1. MoTe₄W, two-dimensional crystal: PBE EA 3.59 eV
2. Y2InN3 (Immm): PBE (remark: doubtful) reciprocal of the direction-averaged inverse hole effective mass 0.550 mₑ
3. CaBe2Ge2-type As₂Pt₂Sr, (100) biaxial strain, ε = -1.6%: PBEsol c-axis lattice parameter 9.812 angstrom, ρ 10.76 g/cm^3, average nearest-neighbor distance ⟨dNN⟩ 2.636 angstrom, d_min(As–first shell) 2.457 angstrom, longest As–neighbour distance in the first coordination sphere 2.592 angstrom, εzz (z normal to the (100) plane) 2.156 %
4. CoNi₃Pt₂Si₆ (No. 99), (001) biaxial strain, ε = +0.5%: r2SCAN average DOS within approximately ±0.4 eV of the Fermi level 0.251 states/eV per atom
5. open-framework Si (Si24) (No. 63), (100) biaxial strain, ε = +3%: r²SCAN+rVV10 reciprocal of the direction-averaged inverse hole effective mass 0.294 mₑ, strain energy 24.45 meV atom⁻¹, average in-plane normal stress (+ tensile, − compressive) 5.739 GPa [experiment: unstrained Si (diamond, Fd-3m): hole mass 0.5 m_e (298 K)]
6. Co₃Ge₅K₂O₁₄ (No. 2): PBE+U E_form -1.95 eV atom⁻¹
7. BiC₂V (No. 186), (0001) biaxial strain, ε = -1.2%: LDA strain energy 4.840 meV atom⁻¹, average in-plane normal stress (+ tensile, − compressive) -3.960 GPa
8. InI3 (P21/c), -1.5% biaxial strain in the (001) plane: LDA volume per atom 38.0 Å^3/atom
9. Cd4Te3Se (P-43m), -1% biaxial strain in the (111) plane: revPBE calculated minimum direct energy gap 0.584 eV
10. Co₂PdSi₃ (No. 99): SevenNet-l3i5 (machine-learned potential) (remark: doubtful: it relaxed to a cell whose proportions differ from the given one's by over 8%) G_VRH 56.47 GPa, modulus of elasticity (Hill average) 153.6 GPa, stiffness matrix element C11 202.9 GPa, stiffness matrix element C12 171.6 GPa, stiffness matrix element C13 154.8 GPa, stiffness matrix element C33 289.9 GPa
11. BGaN₄Y₂ (No. 8): LDA electron band mass 0.34 mₑ
12. Al₃GaP₄ (No. 8): PBEsol E_form -0.53 eV atom⁻¹
13. InO₃Sc (No. 161): PBE volume per atom 12.6 Å^3/atom
14. cubic perovskite Cl₃CsHg: PBEsol+D3 min. optical phonon freq. at Γ (imag. as negative) 38.58 cm⁻¹
15. CaBe2Ge2-type As₂LaNi₂, (001) biaxial strain, ε = -1.2%: PET-OMat-S (machine-learned potential) volume per atom 17.0 Å^3/atom
16. Ge₃SSe₃Sn (No. 6), +3% uniaxial strain parallel to [001]: GLLB-SC calculated minimum direct energy gap 1.351 eV